Computed values

ordered In₀.₇₅Ga₀.₂₅Te₀.₇₅S₀.₂₅ (Cm, monoclinic), neutral S-on-In antisite defect (4-fold site), supercell size: 32 atoms, reference: pure elements
functional: LDA
remark: doubtful: it includes the strain energy of another functional's geometry
energy of formation: 1.9 eV

SrAu4Sn (F-43m), neutral Au-on-Sn antisite, 24-atom cell, from the pure elements
functional: AM05
remark: doubtful: it includes the strain energy of another functional's geometry
energy of formation: 0.4 eV

Pd₂P (P31m, trigonal), neutral missing P atom (site 2 of 2), phosphorus-rich, 27 atoms/cell
functional: rMS-RPBEl
remark: doubtful: it includes the strain energy of another functional's geometry
energy of formation: -0.3 eV

CaIrNi (C2/m, monoclinic), neutral missing Ir atom, supercell size: 36 atoms, reference: pure elements
functional: vdW-DF-cx
remark: doubtful: it includes the strain energy of another functional's geometry
energy of formation: 2.3 eV

Mg₂Pb₃S₅ (C2/m, monoclinic), neutral missing Pb atom (site 2 of 2), supercell size: 40 atoms, reference: pure elements
functional: HSE06
remark: doubtful: it includes the strain energy of another functional's geometry
energy of formation: 2.4 eV

RbK3Au2P2 (Pm), neutral Au interstitial, 32-atom cell, from the pure elements
functional: HSE06
remark: doubtful: it includes the strain energy of another functional's geometry
energy of formation: 1.7 eV

Ni2Al9 (P21/c), neutral Al-on-Ni antisite, 44-atom cell, Al-rich
functional: LDA
remark: doubtful: it includes the strain energy of another functional's geometry
energy of formation: 0.9 eV

Ga4Al4Te3Se5 (P3m1), neutral Te vacancy (site 2 of 3), 48-atom cell, from the pure elements
functional: HSE06+D3(BJ)
remark: doubtful: it includes the strain energy of another functional's geometry
energy of formation: 2.4 eV

Cd2HgSe3 (R3), neutral Cd vacancy (site 2 of 2), 24-atom cell, from the pure elements
functional: HSE06
remark: doubtful: it includes the strain energy of another functional's geometry
energy of formation: 4.2 eV

Ti₄Co₇Ge₆ (Im-3m, cubic), neutral missing Co atom (6-fold site), supercell size: 34 atoms, reference: pure elements
functional: r²SCAN
remark: doubtful: it includes the strain energy of another functional's geometry
energy of formation: 1.9 eV

Ti₂MnPt₂CuAl₂ (P-4m2, tetragonal), neutral missing Pt atom (site 2 of 2), supercell size: 32 atoms, reference: pure elements
functional: r²SCAN+SOC
energy of formation: 3.0 eV

ordered CdS₀.₂₅Se₀.₅Te₀.₂₅ (Pma2, orthorhombic), neutral Te-on-Se antisite defect (site 1 of 2), supercell size: 32 atoms, reference: pure elements
functional: PBEsol
energy of formation: 0.5 eV